DFT results

DFT (LDA) predicts that Sr4Sn3Si (Pmm2) (-1.5% uniaxial strain along [001]) has a density of states within about 0.2 eV of the Fermi energy of 0.417 states/eV per atom, an elastic strain energy of 1.382 meV atom⁻¹ and a uniaxial stress (tension positive) of -1.053 GPa.
MACE-MPA-0 (machine-learned potential) predicts that tetragonal Pd4Cd3Al (No. 139) has an average volume per atom of 16.8 A^3/atom.
HSE06+D3 predicts that C2H4N2Se2 (P21/c) (at 2 GPa) has a computed band gap of 2.63 eV.
DFT-HSE06 gives tetragonal Ga5N2P2Sb (No. 119) (remark: doubtful) a density of states within about 0.2 eV of the Fermi energy of 0.087 states/eV per atom.